DFT results

| Compound | Space group | Case | Method | Remark | Result |
|---|---|---|---|---|---|
| Ba2SrBi2 | Cmc21 | - | r²SCAN+rVV10 | - | vib. free energy (50 K) 11 meV atom⁻¹; vib. free energy (100 K) 0.0 meV atom⁻¹; vib. free energy (200 K) -38 meV atom⁻¹; vib. free energy (298 K) -88 meV atom⁻¹; vib. free energy (600 K) -287 meV atom⁻¹; vib. free energy (1000 K) -610 meV atom⁻¹ |
| Ca2Bi2O2Se3 | C2/m | - | HSE06 + SOC | - | S (undoped, highest-σ direction, 600 K) 372 μV K⁻¹; S (undoped, highest-σ direction, 900 K) 282 μV K⁻¹; Seebeck coeff. (intrinsic, 2nd most conductive direction, 600 K) -221 μV K⁻¹; Seebeck coeff. (intrinsic, 2nd most conductive direction, 900 K) -84 μV K⁻¹; undoped Seebeck coefficient along the third-best conducting direction at 600 K 675 μV K⁻¹; undoped Seebeck coefficient along the third-best conducting direction at 900 K 508 μV K⁻¹ |
| triclinic Mg4TiN4 | P-1, No. 2 | at 600 K | DFT (r2SCAN) | - | κL along a in a single 100 nm grain 4.9 W m⁻¹ K⁻¹; lattice thermal conductivity along the b axis within a single 100 nm grain 5.1 W m⁻¹ K⁻¹; c-axis κph within one 100 nm crystallite 4.7 W m⁻¹ K⁻¹ |
| Hg2GeSiAs4 | I-4 | electrons | r²SCAN + SOC | The undoped crystal's own electrons and holes change the coefficient by 10 μV/K or more up to 10¹⁸ per cm³ at 300 K, up to 10¹⁸ at 600 K and up to 10¹⁹ at 900 K, and the second set's often at heavier doping and lower temperature too. Those values hang on the gap, and on giving electrons and holes the same relaxation time. r2SCAN usually makes a gap too narrow | maximum power factor divided by relaxation time at 300 K 2.5 ×10¹⁰ W/(m K² s); maximum power factor divided by relaxation time at 600 K 9.9 ×10¹⁰ W/(m K² s); maximum power factor divided by relaxation time at 900 K 22 ×10¹⁰ W/(m K² s) |
| orthorhombic SrFe3(PO4)3 | Imma, No. 74 | - | r²SCAN+U | - | r.m.s. amplitude of vibration of phosphorus parallel to the a axis at 298 K 0.067 Å; rms displacement of P along the b axis at 298 K 0.064 Å; r.m.s. amplitude of thermal vibration of P along the c-axis at T = 298 K 0.063 Å; r.m.s. amplitude of vibration of oxygen parallel to the a axis at 298 K 0.087 Å; rms displacement of O along the b axis at 298 K 0.083 Å; r.m.s. amplitude of thermal vibration of O along the c-axis at T = 298 K 0.083 Å |
| half-Heusler HoPtSb | - | at 600 K | DFT (r2SCAN) | - | frequency at which the normalised accumulated lattice thermal conductivity for 100 nm crystallites reaches 50% 65 cm⁻¹; frequency at which the normalised accumulated lattice thermal conductivity for 100 nm crystallites reaches 90% 135 cm⁻¹ |
| tetragonal InGaS2 | I4/mcm, No. 140 | at 300 K | DFT (r2SCAN) | - | 3rd-order/2nd-order force ratio in percent for thermal displacements with classical statistics 18; Γ_4ph as a percentage of Γ_total for heat-carrying phonons 29; wave-like tunneling share of κL in percent 8 |
| Sc5AsS4 | Immm | - | DFT (r2SCAN) | - | Drude plasma frequency in the a direction 5.4 eV; plasma frequency along the b axis 5.9 eV; plasma frequency ωp along c 4.9 eV |
| hexagonal Ca6GaN5 | P6_3/mcm, No. 193 | conduction electrons | HSE06 + SOC | - | Seebeck coefficient S at T = 900 K and doping concentration 1e+18 cm⁻³ -517 μV K⁻¹; Seebeck coefficient S at T = 900 K and doping concentration 1e+19 cm⁻³ -321 μV K⁻¹; Seebeck coefficient S at T = 900 K and doping concentration 1e+20 cm⁻³ -145 μV K⁻¹ |
| Na3FeF6 | P21/c | - | r²SCAN+U | - | shortest Fe–F distance 1.93 Å; shortest Na–F distance 2.21 Å |
| rhombohedral gallium monotelluride (GaTe) | R3m, No. 160 | - | r²SCAN+rVV10 | - | shortest Ga–Ga bond length 2.43 Å; shortest Ga–Te distance 2.66 Å |
| AgCuIn2Te2Se2 | C2 | - | r²SCAN + SOC | The undoped crystal's own electrons and holes change the coefficient by 10 μV/K or more up to 10¹⁸ per cm³ at 300 K, up to 10¹⁹ at 600 K and up to 10²⁰ at 900 K, and the second set's often at heavier doping and lower temperature too. Those values, of which some even have their sign reversed, hang on the gap, and on giving electrons and holes the same relaxation time. r2SCAN usually makes a gap too narrow. HSE06 gives these bands a gap of 0.65 eV | σ/τ in the direction of maximum conductivity at zero doping and T = 300 K 0.063 ×10¹⁸ per Ω m s; σ/τ in the direction of maximum conductivity at zero doping and T = 600 K 0.57 ×10¹⁸ per Ω m s; σ/τ in the direction of maximum conductivity at zero doping and T = 900 K 1.5 ×10¹⁸ per Ω m s; relaxation-time-normalized conductivity at 300 K (undoped, second-highest principal value) 0.054 ×10¹⁸ per Ω m s; relaxation-time-normalized conductivity at 600 K (undoped, second-highest principal value) 0.51 ×10¹⁸ per Ω m s; relaxation-time-normalized conductivity at 900 K (undoped, second-highest principal value) 1.4 ×10¹⁸ per Ω m s |